Simulation summary

According to DFT (PBEsol), nickel zinc nitride (Ni6Zn2N) (Fm-3m) has an enthalpy of formation of -0.23 eV per atom. At the DFT (PBEsol) level, rock-salt VC (Fm-3m) (+1.12% shear strain between [110] and [001]) shows a calculated band gap of 0.00 eV. Experimentally, unstrained VC (NaCl type, Fm-3m) has a band gap of 0 eV (a metal, no gap).